compound  method  result
ScAlN<sub>2</sub>(110) (Pmc2<sub>1</sub>) [wurtzite (10-10)]/silica(10-11) (P3<sub>2</sub>21) heterostructure, fit 2  r²SCAN+rVV10 with HSE06 band edges  band offset VBM(film) − VBM(substrate) 2.59 eV; band offset CBM(film) − CBM(substrate) -1.07 eV
HoMg(110) (Pm-3m) deposited on MgAu(110) (Pm-3m)  r²SCAN+rVV10  work of separation 2.25 J m⁻²; shortest nearest-neighbour distance across the interface 2.80 Å; contact potential difference Φ(film) − Φ(substrate) -0.404 eV